First-principles data

| Compound | System | Functional | Remark | Result |
|---|---|---|---|---|
| α-Ga2O3 (R-3c) doped with H on 1.04% of the O sites (6.5×10²⁰ cm⁻³) | periodic array of neutral dopants, at the undoped r2SCAN lattice, no spin-orbit coupling | LAK on r2SCAN geometries | not checked against measurements | Fermi level relative to the conduction band minimum in the rigid-band model of the undoped host with the same number of electrons 0.864 eV; N(EF) of the undoped host with rigid bands filled to the same electron concentration 1.3e+21 per eV per cm³ |
| niobium-doped cubic SrTiO3 (space group Pm-3m), 6.25% Ti-site substitution, 1.0×10²¹ cm⁻³ | periodic array of neutral dopants, at the undoped r2SCAN lattice, no spin-orbit coupling | HSE06 on r2SCAN geometries | not checked against measurements; forms that distort the whole host were lower | Fermi energy measured from the bottom of the conduction band 0.186 eV |
| In2O3 (Ia-3) at a substitutional I doping level of 1.9×10²¹/cm³ (4.17% of O positions) | periodic array of neutral dopants, at the undoped r2SCAN lattice, no spin-orbit coupling | DFT (r2SCAN) | not checked against measurements | Fermi energy measured from the bottom of the conduction band 1.662 eV |
| Sn-doped BP (F-43m, 6.7×10²⁰ cm⁻³, 1.56% of B sites substituted) | periodic array of neutral dopants, at the undoped r2SCAN lattice, no spin-orbit coupling | TASK on r2SCAN geometries | not checked against measurements | Fermi level position above the CBM (pristine host, same electron density, compensating jellium) 0.199 eV |
| Zr-substituted α-Ga2O3 (R-3c) ([Zr] = 2.6×10²¹ cm⁻³, 6.25% of Ga sites) | periodic array of neutral dopants, at the undoped r2SCAN lattice, no spin-orbit coupling | HSE06 on r2SCAN geometries | not checked against measurements | Fermi level relative to the conduction band minimum in the rigid-band model of the undoped host with the same number of electrons 1.841 eV; N(EF) of the undoped host with rigid bands filled to the same electron concentration 2.9e+21 per eV per cm³ |
| GaAlAs2 (space group P-4m2) in which Si replaces 3.12% of the Al atoms (3.4×10²⁰ cm⁻³) | ordered alloy, periodic array of neutral dopants, at the undoped r2SCAN lattice, no spin-orbit coupling | LAK on r2SCAN geometries | not checked against measurements | Fermi level relative to the conduction band minimum in the rigid-band model of the undoped host with the same number of electrons 0.314 eV; N(EF) of the undoped host with rigid bands filled to the same electron concentration 3.6e+21 per eV per cm³ |
| H_O-doped rutile-type GeO2 (P42/mnm) at 3.12% O-site occupancy (2.2×10^21 cm^-3) | periodic array of neutral dopants, at the undoped r2SCAN lattice, no spin-orbit coupling | HSE06 on r2SCAN geometries | not checked against measurements; the band is ill-defined, so it's taken as rigid; dopant states pin the Fermi level, so the carrier count is an estimate | Fermi energy measured from the bottom of the conduction band 0.979 eV |
| Ce-substituted α-Ga2O3 (R-3c) ([Ce] = 2.6×10²¹ cm⁻³, 6.25% of Ga sites) | periodic array of neutral dopants, at the undoped r2SCAN lattice, no spin-orbit coupling | TASK on r2SCAN geometries | not checked against measurements; dopant states pin the Fermi level, so the carrier count is an estimate | Fermi energy measured from the bottom of the conduction band 0.261 eV |